Computed values

## SiGe (space group F-43m) doped with 7.3×10²⁰ cm⁻³ In occupying 3.12% of the Si sublattice, ordered alloy phase, periodic dopants in the neutral charge state, undoped r2SCAN lattice vectors, spin-orbit effects omitted
HSE06 on r²SCAN geometries results
remark: this method missed its lab check
optical effective mass (undoped host with as many holes in rigid bands): 0.323 m_e
unscreened plasma energy (undoped host with as many holes in rigid bands): 1.77 eV

## tellurium-doped Si3Ge (P-4m2) containing 7.5×10²⁰ cm⁻³ of substitutional Te_Si (2.08% of that sublattice), ordered alloy, periodic array of neutral dopants, site beside 2 Si and 2 Ge, at the undoped r2SCAN lattice, site symmetry mm2, no spin-orbit coupling
TASK on r²SCAN geometries results
remark: the same calculation in HSE06 missed its lab check; another form is close in energy, and other methods may prefer it; the sampled k-points may miss some valleys
optical effective mass (undoped host with as many electrons in jellium): 0.451 m_e
unscreened plasma energy (undoped host with as many electrons in jellium): 2.15 eV

## 3C-SiC (space group F-43m) doped with 3.0×10²¹ cm⁻³ Te occupying 6.25% of the Si sites, neutral dopants in a periodic supercell, undoped r2SCAN lattice parameters, without SOC
r²SCAN results
remark: the same calculation in HSE06 missed its lab check
optical effective mass (undoped host with as many electrons in rigid bands): 0.464 m_e
unscreened plasma energy (undoped host with as many electrons in rigid bands): 4.24 eV

## 4H-SiC (P63mc) doped with phosphorus to 3.0×10²¹ cm⁻³ (6.25% of the silicon sites), periodic supercell, dopant charge state q = 0, k site next to 4 C, undoped r2SCAN cell parameters, site point group 3m, SOC not included
HSE06 on r²SCAN geometries results
remark: this method missed its lab check; another form is close in energy, and other methods may prefer it
optical effective mass (undoped host with as many electrons in rigid bands): 0.497 m_e
unscreened plasma energy (undoped host with as many electrons in rigid bands): 2.90 eV

## 4H-SiC (P63mc) doped with antimony to 1.0×10²¹ cm⁻³ (2.08% of the carbon sites), periodically repeated neutral dopants, h site coordinated by 4 Si, r2SCAN lattice constants of the pristine host, site symmetry 3m, no SOC
r²SCAN results
remark: the same calculation in HSE06 missed its lab check; another form is close in energy, and other methods may prefer it
optical effective mass (undoped host with as many electrons in rigid bands): 0.430 m_e
unscreened plasma energy (undoped host with as many electrons in rigid bands): 1.80 eV

## WSe2 (2H polytype, P63/mmc) containing 5.0×10²⁰ P atoms per cm³ on 1.56% of its Se lattice sites, non-SOC calculation, bulk layered phase, ordered array of charge-neutral dopants, undoped lattice constants from r2SCAN+rVV10
LAK on r²SCAN+rVV10 geometries results
remark: the same calculation in HSE06 missed its lab check
optical effective mass (undoped host with as many holes in rigid bands): 0.837 m_e
unscreened plasma energy (undoped host with as many holes in rigid bands): 0.911 eV

## SiGe (F-43m) with 6.25% of the Ge atoms replaced by Bi (1.5×10²¹ cm⁻³), ordered alloy phase, periodic dopants in the neutral charge state, undoped r2SCAN lattice vectors, spin-orbit effects omitted
LAK on r²SCAN geometries results
remark: the same calculation in HSE06 missed its lab check
optical effective mass (undoped host with as many electrons in rigid bands): 0.406 m_e
unscreened plasma energy (undoped host with as many electrons in rigid bands): 2.23 eV

## As-substituted 4H-SiC (P63mc, dopant concentration 3.8×10²⁰ cm⁻³, 0.781% of Si positions), periodic supercell, dopant charge state q = 0, k site next to 4 C, undoped r2SCAN cell parameters, site point group 3m, SOC not included
LAK on r²SCAN geometries results
remark: the same calculation in HSE06 missed its lab check; another form is close in energy, and other methods may prefer it
optical effective mass (undoped host with as many electrons in rigid bands): 0.422 m_e
unscreened plasma energy (undoped host with as many electrons in rigid bands): 1.11 eV

## SiGe (F-43m) with Bi on 3.12% of the Ge sites (7.3×10²⁰ cm⁻³), ordered alloy, periodic array of neutral dopants, at the undoped r2SCAN lattice, no spin-orbit coupling
HSE06 on r²SCAN geometries results
remark: this method missed its lab check
optical effective mass (undoped host with as many electrons in rigid bands): 0.361 m_e
unscreened plasma energy (undoped host with as many electrons in rigid bands): 1.67 eV

## SiGe (F-43m) with 6.25% of the Ge atoms replaced by P (1.5×10²¹ cm⁻³), ordered alloy phase, periodic dopants in the neutral charge state, undoped r2SCAN lattice vectors, spin-orbit effects omitted
HSE06 on r²SCAN geometries results
remark: this method missed its lab check
optical effective mass (undoped host with as many electrons in rigid bands): 0.380 m_e
unscreened plasma energy (undoped host with as many electrons in rigid bands): 2.31 eV